formula & symmetry & theory & result \\
\hline
MnGa2Se4 & I-4 & r2SCAN and PBEsol+U & elastic constant (C16) 1.7 GPa \\
Cd2Ge2AsP3 & C2 & r2SCAN & elastic constant (C11) 117 GPa; elastic constant (C12) 54.7 GPa; elastic constant (C13) 37.3 GPa; elastic constant (C22) 106 GPa; elastic constant (C23) 52.9 GPa; elastic constant (C33) 123 GPa \\
In2S5 & Cc & r2SCAN+rVV10 and r2SCAN & elastic constant (C11) 62.1 GPa; elastic constant (C12) 15.2 GPa; elastic constant (C13) 23.9 GPa; elastic constant (C22) 43.8 GPa; elastic constant (C23) 25.5 GPa; elastic constant (C33) 42.9 GPa \\
PtSnSe & Pca2$_1$, orthorhombic & r2SCAN & elastic constant (C44) 51.8 GPa; elastic constant (C55) 53.2 GPa; elastic constant (C66) 52.3 GPa \\